r2SCAN+rVV10 predicts that Na(110)/corundum-structured Al₂O₃(0001) has an interlayer distance at the interface of 1.32 Å.
r2SCAN+rVV10 gives Au(001)/PbF₂(111) an interlayer distance at the interface of 2.44 Å.
r2SCAN+rVV10 gives Pd(111) on SnO2(100) (rutile structure) an interlayer distance at the interface of 1.69 Å.
r2SCAN+rVV10 predicts that Al₃Sc(111)/ZrO2-terminated BaZrO₃(001) has an interlayer distance at the interface of 2.24 Å.